gaseous BH3(thf), name: trihydrido(tetrahydrofuran)boron by ωB97M-V//ωB97X-D3(BJ) (remark: not checked against measurements; the ion is at best metastable; a dipole-bound anion wouldn't show in this basis) => adiabatic electron affinity EA_ad (anion fragments into a weakly bound complex) -0.53 eV
α-quartz SiO2 in P3221, Ga on Si's site next to N on O's site, charge -1, spin 1/2, about C1 symmetry, nucleus: O with 1 Si at 1.58 Å and 1 Ga at 1.81 Å, 2.98 Å from the atom with the most spin by r2SCAN on HSE06 geometries (remark: in a test radical the isotropic part was over 25% off the all-electron value) => isotropic part of the ¹⁷O hyperfine tensor -0.70 MHz, anisotropic part b of the ¹⁷O hyperfine interaction (A∥ = a_iso + 2b) -1.66 MHz